At the r²SCAN+rVV10 level, the band of the antisymmetric deformation of CH3 bonded to Si (4 modes per cell) at the reacting site before the step O-H* + O-SiMe2(NMe2)* → (O)2SiMe2* + HNMe2 (earlier: SiMe2(NMe2)2 binds at O-H and loses NMe2 as HNMe2) on amorphous InGaZnO4 surface carrying 6.9 × 10¹⁴ OH/cm² (cell area 1.2 nm²) (remark: not checked against measurements; one small patch, and a learned potential made the glass) shows an infrared intensity per cell for polarization perpendicular to the surface of 0.4 km/mol.

At the r2SCAN meta-GGA level, an O atom (bonded to 1 In, 1 Ga and 1 Zn at 1.90 to 2.09 Å) in a-In–Ga–Zn–O with cation ratio In:Ga:Zn = 2:3:1 (pristine, quenched model 6) (remark: such values missed their lab check; a learned potential made the glass) shows a ¹⁷O quadrupolar coupling constant C_Q of 3.72 MHz and a quadrupolar asymmetry of 0.09.